Simulation summary

## CrMgO3 [Pnma]
r2SCAN + SOC results
magnetocrystalline anisotropy constant: 0.12 MJ/m³
magnetic anisotropy energy (MAE): 0.035 meV per magnetic atom
spin magnetization: 0.50 T

## Hf3Sr4O10 [I4/mmm]
r2SCAN results
average Bader charge of Sr: 1.62 e
average Bader charge of Hf: 2.67 e
average Bader charge of O: -1.45 e

## Th2Ru2Tl [Cmmm]
r2SCAN results
average Bader volume per Th atom: 23.1 Å3
average Bader volume per Ru atom: 21.0 Å3
average Bader volume per Tl atom: 31.5 Å3

## Li3MnTeO6 [C2]
r2SCAN+U results
hole eff. mass (a direction): 4.5 m₀

## C10H19Br2N3 [P21]
HSE06 results
computed lowest direct bandgap: 4.16 eV
computed band gap with SOC: 4.06 eV

## RaKAsS4 [P21/m]
r2SCAN+rVV10 results
d_NN(As–S): 2.15 Å
d_NN(Ra–S): 3.23 Å
d_NN(K–S): 3.27 Å

## K2Zn(SO4)2 [P21/c]
r2SCAN results
E(VB) − E(VB−1): 0.00 eV

## Sr6NiGa [Amm2]
r2SCAN results
E_form: -0.07 eV/atom